DFT results

Li6Cl4IBr [Cmmm] was studied in PET-OMat-S (machine-learned potential) (remark: doubtful: the cell and its end members may not have kept one structure), where its energy of mixing from Li3Cl2Br and Li3Cl2I in the I4/mmm structure equals 5.478 meV/atom.